Computed values

According to DFT-r2SCAN, monoclinic ScNb₂O₆ (#14) has a shear modulus of 88 GPa and a Young modulus of 229 GPa.
According to r²SCAN+rVV10, monoclinic BaBiO3 (C2/m) has a formation enthalpy of -2.1 eV/atom.
According to phonons alone in PBEsol, at 300 K, orthorhombic Sc₅Ni₂Al₃ (#63) has an electron mean free path at room temperature of 2.8 nm.
According to DFT-r2SCAN, orthorhombic Li₂Ag₅Ga (#55) has a bulk modulus B0 of 76 GPa.